ruthenium aluminide (RuAl) (space group Pm-3m, no. 221), free-standing [110] nanowire (d = 1.2 nm), Al18Ru18 per period, 36 atoms in total by r²SCAN (remark: magnetic here, unlike the bulk, perhaps spuriously) => average bond length change upon relaxation from the ideal cut -1.4 %, max. NW cross-sectional width (nucleus to nucleus) 10.9 Å
molybdenum disilicide (MoSi2) (space group I4/mmm, no. 139), free-standing [110] nanowire (d = 1.26 nm), Mo14Si28 per period, 42 atoms in total by r²SCAN (remark: magnetic here, unlike the bulk, perhaps spuriously) => average bond length change upon relaxation from the ideal cut -1.0 %, max. NW cross-sectional width (nucleus to nucleus) 12.2 Å
copper (Cu) (space group Fm-3m, no. 225), free-standing [100] nanowire (d = 0.45 nm), 5 atoms/cell by r²SCAN => average bond length change upon relaxation from the ideal cut -4.6 %, max. NW cross-sectional width (nucleus to nucleus) 3.6 Å
IrAl (space group Pm-3m, no. 221), free-standing [111] nanowire (d = 0.96 nm), Al14Ir14 per period, 28 atoms in total by r²SCAN (remark: magnetic here, unlike the bulk, perhaps spuriously) => average bond length change upon relaxation from the ideal cut -1.1 %, max. NW cross-sectional width (nucleus to nucleus) 8.5 Å